Calculated properties

According to DFT (r2SCAN), Mg2KPS (I4mm) has a mass density of 1.98 g cm⁻³.
According to r2SCAN+U+rVV10, MoVCl6 (R-3) has a ΔH_f of -1.34 eV atom⁻¹.
According to DFT-PBE, USrKTe3 (C2/m) has a mass density of 5.58 g cm⁻³, an energy above the convex hull of competing phases of 24 meV atom⁻¹, a cohesive energy of 3.79 eV atom⁻¹ and a density of states at the Fermi energy of 0.48 per eV per atom.
According to DFT-PBE, Ga2Zr3N4 (R-3m) has a cell volume per atom of 12.7 Å³ per atom.
At the DFT-PBE level, C14 ZrMn2 (P63/mmc) shows a maximum on-site magnetic moment of 1.26 μB, a magnetisation μ_0M of 0.34 T, a magnitude of the spin polarisation of the Fermi-level density of states of 41 % and an energy of the lowest non-ferromagnetic order relative to the ferromagnetic state of 7 meV per magnetic atom.
At the DD-RSH-CAM level, LAH (P3121) shows a calculated E_g of 8.62 eV.
At the DFT (r2SCAN) level, Al3Ni2Ce (P6/mmm) shows a ΔH_f of -0.61 eV atom⁻¹.
At the DFT (r2SCAN) level, LaCdPO (P4/nmm) shows a magnetic moment of 0.00 μB/atom.
Experimentally, LiAlO2 (P41212) has a density of 2.55 g/cm³ (γ). At the DFT (r2SCAN) level, LiAlO2 (P41212) shows a mass density of 2.63 g cm⁻³, an energy above the convex hull of competing phases of 11 meV atom⁻¹ and a cohesive energy of 5.67 eV atom⁻¹.
At the DFT (r2SCAN) level, SnRhLu (P-62m) shows a mass density of 10.97 g cm⁻³, a cohesive energy of 5.27 eV atom⁻¹ and a density of states at the Fermi energy of 0.53 per eV per atom.
According to r2SCAN+rVV10, ZnZr2N (P63/mmc) has a magnetic moment of 0.00 μB/atom.
According to DFT (r2SCAN), BeMgH4 (I-4) has a mass density of 0.94 g cm⁻³ and a cohesive energy of 2.62 eV atom⁻¹.
According to r2SCAN+rVV10, Rb2InAsCl6 (Fm-3m) has a cell volume per atom of 29.9 Å³ per atom.
According to DFT-PBEsol, BaLi3NaTe3 (Pmm2) has a mass density of 4.29 g cm⁻³.
At the PBEsol+DMFT at 1200 K with a fixed double counting level, PtFe3 (I4/mmm) (double counting: fixed, kelvin: 1200) shows a DMFT magnetic-ion character of the band-edge states (lesser of the two edge values, 0 if there is no gap or a broad band defines it) of 0.0 %.
According to DFT-PBE, lanthanum monophosphide (P63/mmc) has a magnetic moment of 0.00 μB/atom.
At the DFT-PBE level, Zn2Ti3B5 (R-3m) shows a mass density of 5.17 g cm⁻³, a cohesive energy of 5.74 eV atom⁻¹ and a density of states at the Fermi energy of 0.25 per eV per atom.
At the r2SCAN+rVV10 level, anti-K2NiF4-type Bi2Ca4O shows a mass density of 5.40 g cm⁻³, an energy above the convex hull of competing phases of -65 meV atom⁻¹ and a cohesive energy of 4.16 eV atom⁻¹.
According to r2SCAN+U, MnAgF4 (P21/c) (remark: the magnetic order is undecided) has a magnetic moment of 0.67 μB/atom.
At the r2SCAN+U level, CrSi2O5 (Pmma) shows a mass density of 2.78 g cm⁻³ and an energy above the convex hull of competing phases of 58 meV atom⁻¹.
According to hybrid DFT (HSE06), Cd3Ba4O4S3 (P63mc) has a calculated smallest direct gap of 3.07 eV.
At the hybrid DFT (HSE06) level, Li2ZnB2O5 (Pna21) shows a magnetic moment of 0.00 μB/atom.
According to DFT (r2SCAN), K2LiAlH6 (P-3m1) (remark: the crystal is unstable) has a reaction energy for H2 evolution of 0.97 eV per molecule.
According to r2SCAN+U, Fe4O5 (Cmcm) has a mass density of 5.55 g cm⁻³ and an energy above the convex hull of competing phases of 67 meV atom⁻¹.
At the DFT (r2SCAN) level, Co2Rb5S6 (C2/m) shows a cell volume per atom of 32.3 Å³ per atom.
According to r2SCAN+rVV10, Mo2Cu3Cl9 (P1) has a cell volume per atom of 21.1 Å³ per atom.
At the r2SCAN+rVV10 level, Sn6Mn6Th (Immm) shows a mass density of 8.24 g cm⁻³, an energy above the convex hull of competing phases of 17 meV atom⁻¹, a cohesive energy of 3.88 eV atom⁻¹ and a density of states at the Fermi energy of 0.82 per eV per atom.
At the DFT (r2SCAN) level, PdPb2TeO6 (R-3) shows a mass density of 9.05 g cm⁻³, an energy above the convex hull of competing phases of 122 meV atom⁻¹ and a cohesive energy of 3.91 eV atom⁻¹.
At the r2SCAN+U+rVV10 level, WVRbBr6 (P-6m2) shows a cell volume per atom of 33.6 Å³ per atom.
According to DFT (r2SCAN), In3Ho5 (Pbam) (remark: 4f moments left out) has a magnetic moment of 0.00 μB/atom.
At the r2SCAN+rVV10 level, GaPtSe3 (P3m1) shows a cell volume per atom of 22.9 Å³ per atom.
According to r2SCAN+rVV10, BiPbCsBr6 (P21/m) has a cell volume per atom of 35.8 Å³ per atom.